Calculated properties

1. PbZnS2 in Cm: rev-vdW-DF2 (remark: doubtful) electron effective mass 0.46 electron masses
2. 4H-SiC in P63mc, -1.5% biaxial strain in the (10-10) plane, other dimensions held: GFN1-xTB (tight binding) electron effective mass 0.54 electron masses; vs lab value: unstrained SiC (4H, P63mc): electron mass 0.36 m_e (conductivity)